Computed values

Compound & Space group & Functional & Result & measured \\
\hline
BaSnS2 & Pnma & HSE06 & computed band gap 1.9 eV & BaSnS2 (monoclinic, P21/c): band gap 2.4 eV \\
LaTiBi3 & Pbcm & r2SCAN+rVV10 & states at the Fermi level per eV per atom of its element (La 5d) 0.31; states at the Fermi level per eV per atom of its element (La 4f) 0.074; states at the Fermi level per eV per atom of its element (Ti 3d) 0.95; states at the Fermi level per eV per atom of its element (Bi 6s) 0.019; states at the Fermi level per eV per atom of its element (Bi 6p) 0.25 & - \\
MgIn2Se4 & P-42m & r2SCAN+rVV10 & distance to the next valence band 0.00 eV & - \\
Tl3Cu2NiF9 & P-3m1 & r2SCAN+U & computed whole band gap of the insulating spin 3.67 eV & - \\
Pt7Al2Sn & I4/mmm & r²SCAN & reflectance (450 nm) 61 %; reflectance (550 nm) 60 %; reflectance (633 nm) 62 %; reflectance (650 nm) 63 % & - \\
EuBN2 & R-3c & r²SCAN & electrons per atom (filled shells, Eu 5d) 1.2; band centre from the Fermi level (filled shells, Eu 5d) -2.76 eV; electrons per atom (filled shells, Eu 4f) 6.4; band centre from the Fermi level (filled shells, Eu 4f) -0.79 eV; electrons per atom (filled shells, B 2p) 1.3; band centre from the Fermi level (filled shells, B 2p) -4.37 eV & - \\
IrZnIn4 & I4/mcm & r²SCAN & interband ε2 (3 eV) 20; interband ε2 (5 eV) 7.0 & - \\
Mn2Fe & I4/mmm & r²SCAN & elastic constant (C11) 107 GPa; elastic constant (C12) 101 GPa; elastic constant (C13) 87.7 GPa; elastic constant (C33) 118 GPa; elastic constant (C44) 111 GPa; elastic constant (C66) 112 GPa & - \\
HoP & Fm-3m & r²SCAN & elastic constant (C11) 222 GPa; elastic constant (C12) 29.6 GPa; elastic constant (C44) 53.7 GPa & - \\
Li4CuWO6 & C2 & r2SCAN+U & net magnetic moment 0.1 μB per atom & - \\
Y2Pd3AuGa4 & P-4m2 & r²SCAN & states at the Fermi level 0.54 per eV per atom & - \\
CuS2 & Pnnm & r²SCAN & absorption of a small sphere in water (400 to 700 nm) 22 μm²/μm³; absorption of a small sphere in water (700 to 1350 nm) 19 μm²/μm³ & - \\
CsSrGaSe3 & Cmcm & r2SCAN+rVV10 & mean Bader basin volume (Cs) 39.5 Å³; mean Bader basin volume (Sr) 19.0 Å³; mean Bader basin volume (Ga) 15.3 Å³; mean Bader basin volume (Se) 41.4 Å³ & - \\
NiPu2ZrS5 & Cmc2_1 & r²SCAN & electrons per atom (filled shells, Ni 3d) 8.8; band centre from the Fermi level (filled shells, Ni 3d) -1.87 eV; electrons per atom (filled shells, Pu 6d) 2.1; electrons per atom (filled shells, Pu 5f) 5.4; band centre from the Fermi level (filled shells, Pu 5f) -1.03 eV; electrons per atom (filled shells, Zr 4d) 2.8 & - \\
Cu6MnTaS8 & P-4m2 & r²SCAN & hole mass (in the ab plane) 2.1 m_e; hole mass (along c) 1.1 m_e & - \\
MgFeAlCr3O8 & P1 & HSE06 & computed least direct gap 3.26 eV & - \\
KInGe2O6 & C2/c & r2SCAN shifted to the HSE06 gap & refractive index at 589 nm (at 13° from c) 1.77; refractive index at 589 nm (along b) 1.79; refractive index at 589 nm (at 28° from a) 1.80 & - \\
Y2Pt2Ga & Immm & r²SCAN & states at Fermi level with spin-orbit coupling 0.55 per eV per atom & - \\
MgAg4Zn4 & I4/mmm & r²SCAN & resistivity times mean free path along worst axis 9.93 ×10⁻¹⁶ Ω m² & - \\
CsS2AtO8 & C2/m & r2SCAN shifted to the HSE06 gap & refractive index at long wavelengths 1.70; electronic permittivity 2.90; refractive index at 589 nm 1.74; birefringence at long wavelengths 0.249; birefringence at 589 nm 0.284; Abbe number 26 & - \\
La3RhAl3Si2 & P-62m & r²SCAN & elastic constant (C11) 111 GPa; elastic constant (C12) 52.7 GPa; elastic constant (C13) 62.6 GPa; elastic constant (C33) 165 GPa; elastic constant (C44) 76.6 GPa & - \\
K2Ti8O17 & C2/m & r²SCAN & computed band gap 3.3 eV & - \\
Na3Mg2H7 & I4/mmm & r²SCAN & volume 12 Å³ per atom & - \\
Mg4PdGa2 & Cmmm & r²SCAN & colour CIELAB (L*) 84; colour CIELAB (a*) 3; colour CIELAB (b*) 0.00; colour CIELAB (C*) 3 & - \\
TaNb2O6 & P4_2/mnm & r²SCAN & field gradient Vzz (Ta) -22.0 ×10²¹ V/m²; field gradient's asymmetry (Ta) 0.61; quadrupole coupling size (Ta) 1683 MHz; highest NQR line (Ta) 347 MHz; field gradient Vzz (Nb) 9.27 ×10²¹ V/m²; field gradient's asymmetry (Nb) 0.35 & - \\
Cs3Pu3SbSe8 & R-3m & r2SCAN+rVV10 & magnetisation 0.31 T; spin polarisation at Fermi level 100 % & - \\
Sr2LaPt4Ga3 & P-4m2 & r²SCAN & width of hyperbolic range 0.00 eV; mean interband ε2 from 800 to 2500 nm 33 & - \\
Cr5Os & P4/mmm & r²SCAN & colour CIELAB (L*) 81; colour CIELAB (a*) 0.00; colour CIELAB (b*) 0.00; colour CIELAB (C*) 1 & - \\
ErPtF7 & P21/c & r2SCAN shifted to the HSE06 gap & refractive index at long wavelengths 1.63; electronic permittivity 2.65; refractive index at 589 nm 1.65; birefringence at long wavelengths 0.011; birefringence at 589 nm 0.012; Abbe number 48 & - \\
K2ZrAs2S6 & P-3 & r2SCAN+rVV10 & field gradient Vzz (S) 14.8 ×10²¹ V/m²; field gradient's asymmetry (S) 0.07; quadrupole coupling size (S) 24.9 MHz; highest NQR line (S) 12.4 MHz & - \\
LaY2Cu6 & P6/mmm & r²SCAN & plasma frequency 4.93 eV; rms Fermi velocity 5.27 ×10⁵ m/s; resistivity times mean free path 11.7 ×10⁻¹⁶ Ω m²; lowest plasma frequency 4.34 eV; highest plasma frequency 5.19 eV; resistivity times mean free path along best axis 11.1 ×10⁻¹⁶ Ω m² & - \\
Mo2AlB2 & P4/mbm & r²SCAN & reflectance (450 nm) 56 %; reflectance (550 nm) 49 %; reflectance (633 nm) 49 %; reflectance (650 nm) 48 % & - \\